Computed values

Calculations on rubidium pentafluoroantimonate (Cmcm, orthorhombic) with LDA (remark: doubtful: it includes the strain energy of another functional's geometry) yield an enthalpy of formation of -2.72 eV per atom. Calculations on palladium at the rhodium position in Ca4RhAg3 (R-3m, rhombohedral) (1 of 4 replaced) with r2SCAN yield a unit cell dimension a of 5.128 Å, a lattice constant c of 25.01 Å, a mean distance between the dopant and its 8 nearest neighbours of 3.113 Å and a relative change in volume per atom of 0.764 %. Calculations on silicon at the aluminum position (site 3 of 5) in Ba2Al7Ge (P-4m2, tetragonal) (1 of 28 replaced) with HISS yield an average DOS within approximately ±0.4 eV of the Fermi level of 0.203 states/eV per atom. With PBEsol, we obtain for the BaZn2Al(11-20) surface (R-3m, rhombohedral) (4.4 Å slab) an electron work function of 3.47 eV. With BEEF-vdW, we obtain for a 2D sheet of ZnPS3 (R-3, rhombohedral) (1-layer) an E_vac − E_VBM of 6.47 eV. With r2SCAN, we obtain for a neutral aluminum-on-boron antisite defect (site 1 of 3) in AlBAs2 (P1, triclinic) (24-atom simulation cell) an average displacement of first-nearest-neighbor atoms away from the defect site of 0.221 Å and a max. displacement of host atoms of 0.243 Å. Calculations on zirconium at the calcium position in Ca2MnPd3As4 (P-4m2, tetragonal) (1 of 8 replaced) with r2SCAN+rVV10 yield an average DOS within approximately ±0.4 eV of the Fermi level of 0.353 states/eV per atom, a spin polarization near EF of 10.74 % and a highest spin moment of any atom of 4.076 μ_B. With PBEsol, we obtain for the Co8Si(110) surface (I4/mmm, tetragonal) (10.4 Å slab) a surface energy γ of 3.13 J m⁻². Calculations on MoRu3Al2 (P4/mmm, tetragonal) with LDA yield an average DOS within approximately ±0.2 eV of the Fermi level of 0.649 states/eV per atom. With HSE06, we obtain for the Hf3N(11-20) surface (P6_322, hexagonal) (8.3 Å slab) a calculated band gap Eg of 0.00 eV. With r2SCAN, we obtain for a neutral vacant barium site in Ba2IrCuO6 (I4/m, tetragonal) (30-atom cell, μi = μi(pure element)) (remark: not the ground state; doubtful) a ΔEf of 8.65 eV. With PBEsol, we obtain for sulfur at the nitrogen position (site 2 of 4) in In3N2P (P1, triclinic) (1 of 16 replaced) (remark: doubtful) a substitution energy of -1.07 eV. With HISS, we obtain for the YScAuAg(110) surface (F-43m, cubic) (4.9 Å slab) (remark: doubtful) an average DOS within approximately ±0.2 eV of the Fermi level of 0.664 states/eV per atom. Calculations on the SrZn2F6(010) surface (C2/m, monoclinic) (8.0 Å slab) with HSE06 yield an E_vac − E_VBM of 8.98 eV. Calculations on lithium at the palladium position in Co2PdNi2 (R3m, rhombohedral) (x_Li = 14.3%) with PBEsol yield a unit cell dimension a of 2.518 Å, a lattice constant c of 30.75 Å, a mean distance between the dopant and its 12 nearest neighbours of 2.551 Å and a relative change in volume per atom of -1.349 %. With PET-OMat-S (machine-learned potential), we obtain for ZrTi3C2S2 (P3m1, trigonal) a Voigt–Reuss–Hill shear modulus of 124.4 GPa, a Hill-averaged Young's modulus of 301.2 GPa, an elastic stiffness c11 of 317.2 GPa, an elastic stiffness c12 of 83.24 GPa, an elastic stiffness c13 of 112.5 GPa and an elastic stiffness c33 of 314.1 GPa. Calculations on MgCoZn12 (C2/m, monoclinic) with SevenNet-l3i5 (machine-learned potential) yield a lowest optical-branch frequency at the BZ center (negative for an imaginary mode) of 57.48 cm^-1. Calculations on a 2D sheet of GeAsSe (C2/m, monoclinic) (5 ML) with rVV10 yield an energy of cleavage of 0.47 J m⁻². Calculations on a neutral antimony interstitial in Sb8Te3 (C2/m, monoclinic) (Sb-rich limit, 33-atom supercell) with rVV10 yield a ΔEf of 1.94 eV. With HSE06, we obtain for As substituting for Sn in Cu2HgSnTe4 (I-42m) (1 in 4) a calculated occupied-unoccupied gap of 0.000 eV. Calculations on the GaAlSb2(100) surface (Pmn2_1, orthorhombic) (8.7 Å slab) with PBEsol yield a surface energy γ of 0.52 J m⁻². With r2SCAN+D4, we obtain for RbAuSeS2 (C2/c, monoclinic) a calculated minimum direct energy gap of 1.989 eV. Calculations on La2CoSi2 (C2/m, monoclinic) with r2SCAN yield an enthalpy of formation of -0.63 eV per atom. Calculations on a (100) slab of plattnerite (lead dioxide) (12.5 Å slab) with HSE06 yield a calculated band gap Eg of 0.87 eV. Experimentally, bulk PbO2 (β, P42/mnm) has an optical gap of 1.7 eV. Calculations on the La5YSb6(010) surface (C2/m, monoclinic) (6.8 Å slab) with PBEsol yield a surface energy γ of 1.08 J m⁻². With SevenNet-l3i5 (machine-learned potential), we obtain for TaNb3As2P2 (C2, monoclinic) an enthalpy of formation of -0.82 eV per atom. With HSE06, we obtain for copper at the calcium position in Ca3PBr3 (Pm-3m, cubic) (x_Cu = 8.33%) a calculated largest energy gap near the Fermi level of 2.081 eV, a calculated occupied-unoccupied gap of 0.257 eV, a net spin magnetization integrated over the cell of 1 μ_B and a highest spin moment of any atom of 0.429 μ_B. With PBEsol, we obtain for CsLiTeCl6 (P312, trigonal) a calculated minimum direct energy gap of 3.111 eV. With vdW-DF-cx, we obtain for the La2SbSe(11-20) surface (R-3m, rhombohedral) (8.9 Å slab) an electron work function of 2.92 eV. With mBEEF, we obtain for Nb2Mn3Pt (R-3m, rhombohedral) an average DOS within approximately ±0.4 eV of the Fermi level of 0.918 states/eV per atom. Calculations on Pb substituting for In (site 2 of 2) in Mg5In4Ga (P4/mmm) (1 in 16) with r2SCAN+rVV10+SOC (remark: doubtful: it includes the strain energy of another functional's geometry) yield a substitution energy of 0.19 eV. With r2SCAN, we obtain for germanium at the carbon position (next to 4 Si) in Ti2Si3C5 (Imm2, orthorhombic) (1 of 25 replaced) a calculated largest energy gap near the Fermi level of 0.525 eV and a calculated occupied-unoccupied gap of 0.525 eV.